Calculated properties

compound; space group; case; functional; remark; result
Sc₃TiIr₄(1 1 0) surface; P4/mmm, tetragonal; film thickness 8.7 Å; HISS; -; N(E) within ~0.2 eV of EF 0.430 states/eV per atom
Pt₂CuAl₃; P4̄m2, tetragonal; Pb incorporated on the Al sublattice (Pb_Al) (next to 4 Pt), 1/12 substitution; vdW-DF2; -; N(E) within ~0.4 eV of EF 0.391 states/eV per atom
Sb₃Te₂; R3̄m, rhombohedral; I incorporated on the Te sublattice (I_Te), 1/26 substitution; r2SCAN meta-GGA; -; "lattice parameter a 4.239 Å; c lattice constant 31.35 Å; doped-site bond distance d_avg, averaged over the 6 nearest neighbours 3.430 Å; change in cell volume per atom 1.000 %"
Cs₂Mn₃Se₄; Ibam, orthorhombic; neutral vacant Se site (Va_Se), 36-atom cell, μi = μi(pure element); HSE06 hybrid DFT; "not the ground state; doubtful: it includes the strain energy of another functional's geometry"; energy of formation 3.80 eV
Ga2Al2N3P; Cmm2; neutral Al-on-Ga antisite, 32-atom cell, from the pure elements; HSE06 hybrid DFT; -; energy of formation -1.35 eV
pyrochlore Lu2Ge2O7; Fd-3m; Sb substituting for Ge, 1 in 8; r2SCAN meta-GGA; doubtful; substitution energy E_sub 3.21 eV
NiAuIn4; P4/mmm; (101) surface, 3.7 Å film; r2SCAN+rVV10; -; calculated electronic band gap 0.00 eV
V₂Ru₂Ga(0 0 1) surface; Cmcm, orthorhombic; film thickness 8.3 Å; HSE06 hybrid DFT; doubtful: it includes the strain energy of another functional's geometry; γ_surf 2.63 J m-2
CoAuAgSn₂(112̄0) surface; P3m1, trigonal; film thickness 8.7 Å; DFT (PBEsol); doubtful: the cells may differ in a second way, such as a distortion that only some of them made, so their differences needn't come from the stated change; γ_surf 0.71 J m-2
CaMgIn; P-62m; (10-10) surface, 20.7 Å film; SG4; -; work function Φ 3.04 eV
gittinsite (CaZrSi₂O₇); -; -; r2SCAN meta-GGA; -; "calculated largest Eg near the Fermi energy 5.362 eV; calculated E_LUMO − E_HOMO 5.362 eV"
ordered Hf₀.₇₅Ti₀.₂₅TaCr; P2/m, monoclinic; -; r2SCAN+rVV10; -; calculated electronic band gap 0.00 eV
ScMnPd₆; P4/mmm, tetragonal; -; SOGGA; -; "N(E) within ~0.4 eV of EF 0.841 states/eV per atom; near-EF spin polarization 3.91 %; maximum local spin moment 3.899 μB"
manganese(II) telluride (MnTe); I4̄m2, tetragonal; Bi incorporated on the Te sublattice (Bi_Te), 1/16 substitution; r2SCAN meta-GGA; -; maximum local spin moment 4.350 μB
Hf₃Rh₄In; R3̄m, rhombohedral; neutral vacant Hf site (Va_Hf) (14-fold site), 32 atoms/cell; HSE06 hybrid DFT; -; N(E) within ~0.4 eV of EF 0.521 states/eV per atom
ZrRh₅In₄(1 1 0) surface; P4/mmm, tetragonal; film thickness 9.2 Å; HSE06 hybrid DFT; -; work function Φ 4.58 eV
MnP-type platinum silicide; -; Fe incorporated on the Pt sublattice (Fe_Pt), 1/16 substitution; MACE-MPA-0 (machine-learned potential); -; substitution energy E_sub 0.53 eV
NbW₂Mo₅; I4/mmm, tetragonal; -; r2SCAN meta-GGA; -; N(E) within ~0.4 eV of EF 0.460 states/eV per atom
A15 Nb₃Au; -; As incorporated on the Nb sublattice (As_Nb), 1/24 substitution; DFT (PBEsol); -; N(E) within ~0.4 eV of EF 1.059 states/eV per atom
PdNi₂Sn₄(0 0 1) surface; C2/m, monoclinic; film thickness 15.2 Å; DFT-LDA; -; work function Φ 4.36 eV
Sb₄P₃Se; Pm, monoclinic; -; OFR2; -; N(E) within ~0.4 eV of EF 0.372 states/eV per atom
LiSnAs; R-3m; (10-11) surface, 14.4 Å film; GAM; -; calculated direct gap Eg,dir 0.388 eV
ScSiSe₃; R3̄, rhombohedral; two-dimensional crystal, 1 ML; rVV10; -; electron affinity 5.00 eV
Y₃BiTe₂; C2/m, monoclinic; La incorporated on the Y sublattice (La_Y) (site 2 of 2), 1/15 substitution; BEEF-vdW; -; N(E) within ~0.4 eV of EF 0.481 states/eV per atom